Calculated properties

| Crystal | Symmetry | System | Method | Remark | Result |
|---|---|---|---|---|---|
| tetragonal Ta4N5 | I4/m, tetragonal | Ir_Ta, rich limits set by the pure elements or spontaneous vacancies, ignoring other compounds | r2SCAN | not checked against measurements | solution energy (Ta-rich, Ir from bulk Ir) 5.40 eV; solution energy (N-rich, Ir from bulk Ir) 3.44 eV |
| MoSi2 | I4/mmm | Y on Si's site | optB86b-vdW on r2SCAN geometries | not checked against measurements; may not be converged with the cell's size | solution energy (against bulk Y and bulk Si) 2.74 eV |
| cubic ScAl | Pm-3m, cubic | In_Al | RPBE on r2SCAN geometries | not checked against measurements | solution energy (against bulk In and bulk Al) 0.28 eV |
| an extra Ir atom in amorphous SiO2 of low density | - | charge +1, Fermi level at mid-gap, mean over cells' lowest sites | DD-PBE0 on r2SCAN geometries | not checked against measurements; the glass is a bond-switching model | solution energy (against a free Ir atom) -1.13 eV |
| hexagonal Ti2AlC | P6_3/mmc, hexagonal | Rh_C | RPBE on r2SCAN geometries | not checked against measurements | solution energy (against bulk Rh and diamond) 4.53 eV |
| trigonal Ni2Al3 | P-3m1, trigonal | Co_Ni | optB86b-vdW on r2SCAN geometries | not checked against measurements | solution energy (against bulk Co and bulk Ni) 0.33 eV |
| orthorhombic ZrSi2 | Cmcm, orthorhombic | Ta_Zr, rich limits set by the pure elements or spontaneous vacancies, ignoring other compounds | optB86b-vdW on r2SCAN geometries | not checked against measurements | solution energy (Zr-rich, Ta from bulk Ta) 1.35 eV; solution energy (Si-rich, Ta from bulk Ta) -0.66 eV |
| hexagonal VSi2 | P6_222, hexagonal | S at a vacancy trap on the Si sublattice, S next to 5 V and 7 Si, including the vacancy's formation, S taken from S2 gas, removed Si referred to the pure element | r2SCAN | not checked against measurements | solution energy (without zero-point energy) 0.20 eV; solution energy (with zero-point energy) 0.23 eV |
| cubic Ni3Si | Pm-3m, cubic | Sn_Ni, rich limits set by the pure elements or spontaneous vacancies, ignoring other compounds | optB86b-vdW on r2SCAN geometries | not checked against measurements | solution energy (Ni-rich, Sn from bulk Sn) 1.85 eV; solution energy (Si-rich, Sn from bulk Sn) 1.24 eV |
| hexagonal VN | P-6m2, hexagonal | Cl at a vacancy trap on the N sublattice, Cl next to 6 V and 8 N, including the vacancy's formation, Cl taken from HCl with release of H2, removed N referred to the pure element | r2SCAN | not checked against measurements | solution energy (without zero-point energy) 5.18 eV; solution energy (with zero-point energy) 5.22 eV |
| ZrN | Fm-3m | Cr on Zr's site, rich limits set by the pure elements or spontaneous vacancies, ignoring other compounds | optB86b-vdW on r2SCAN geometries | not checked against measurements | solution energy (Zr-rich, Cr from bulk Cr) 3.08 eV; solution energy (N-rich, Cr from bulk Cr) 0.27 eV |
| single interstitial W atom in a-W50Si20N30 | - | relaxed from the largest voids, mean over sites | PBEsol on r2SCAN geometries | not checked against measurements; a learned potential made the glass; an estimate, as the glass settled further at some sites | solution energy (against bulk W) 0.40 eV |
| orthorhombic TiSi | Pnma, orthorhombic | Mn_Si | optB86b-vdW on r2SCAN geometries | not checked against measurements | solution energy (against bulk Mn and bulk Si) 1.91 eV |
| cubic Ag | Fm-3m, cubic | C_i, most stable site, C next to 6 Ag, C taken from CH4 with release of H2 | r2SCAN | this method missed its lab check on heats of solution | solution energy (without zero-point energy) 5.47 eV; solution energy (with zero-point energy) 4.88 eV |
| single interstitial W atom in a-HfO2 | - | charge 0, mean over cells' lowest sites | PBEsol on r2SCAN geometries | not checked against measurements; a learned potential made the glass; the glass settled further in some cells | solution energy (against bulk W) 3.95 eV; solution energy (against a free W atom) -5.20 eV |
| one extra Ge atom in carbon-doped silicon oxide (SiCOH) with a 1:3 methyl-to-Si ratio | - | charge +2, Fermi level at mid-gap, mean over cells' lowest sites | r2SCAN+rVV10 on r2SCAN geometries | not checked against measurements; the glass is a bond-switching model | solution energy (against bulk Ge) 4.37 eV; solution energy (against a free Ge atom) 0.31 eV |
| hexagonal NbN | P-6m2, hexagonal | Au_i | RPBE on r2SCAN geometries | not checked against measurements; it pushes an atom of N off its site | solution energy (against bulk Au) 12.45 eV |
| tetragonal TiTaN2 | I4_1/amd, tetragonal | Cd_Ta, an ordered alloy | RPBE on r2SCAN geometries | not checked against measurements | solution energy (against bulk Cd and bulk Ta) 3.72 eV |
| cubic PtAl2 | Fm-3m, cubic | Cr_Pt | optB86b-vdW on r2SCAN geometries | not checked against measurements | solution energy (against bulk Cr and bulk Pt) 4.17 eV |
| tetragonal Nb4N3 | I4/mmm, tetragonal | Ni_N, the lowest of the inequivalent sites, rich limits set by the pure elements or spontaneous vacancies, ignoring other compounds | PBEsol on r2SCAN geometries | not checked against measurements | solution energy (Nb-rich, Ni from bulk Ni) 2.33 eV; solution energy (N-rich, Ni from bulk Ni) 5.04 eV |
| cubic RuSi | Pm-3m, cubic | Re_i | PBEsol on r2SCAN geometries | not checked against measurements; it pushes an atom of Ru off its site | solution energy (against bulk Re) 7.79 eV |
| hexagonal Ta5N6 | P6_3/mcm, hexagonal | Pt_N | optB86b-vdW on r2SCAN geometries | not checked against measurements | solution energy (against bulk Pt and N2) 4.12 eV |
| interstitial W in a-SiCN:H with 21 at.% H | - | charge +1, Fermi level at mid-gap, mean over cells' lowest sites | HSE06 on r2SCAN geometries | not checked against measurements; the glass is a bond-switching model; the guest binds to a flaw of the glass in some cells; the glass settled further in some cells | solution energy (against a free W atom) -5.72 eV |
| cubic Mo3Si | Pm-3n, cubic | Ti_Mo | RPBE on r2SCAN geometries | not checked against measurements | solution energy (against bulk Ti and bulk Mo) -0.81 eV |